First-principles data

Within DFT-r2SCAN, BiRu3La6 (P2_1/m) is found to have a volume of 30.1 Å³ per atom.